First-principles data

Formula; Case; Functional; Remark; Quadrupole coupling C_Q of ¹⁷O [MHz]; Field-gradient asymmetry η
amorphous InGaZnO4; "O atom (bonded to 1 In and 2 Zn; 3.16 Å from the defect) at an O vacancy holding one H (charge -1; as H on metal; the missing O was bonded to 1 In and 3 Zn; nearest metals Zn at 1.7 Å, Zn at 1.9 Å, Zn at 2.6 Å, In at 3.1 Å and Ga at 3.3 Å)"; DFT-r2SCAN; "such values missed their lab check; a learned potential made the glass; metals trap two of the electrons, and in HSE06 such forms are almost never as stable as charge +1"; 5.05; 0.65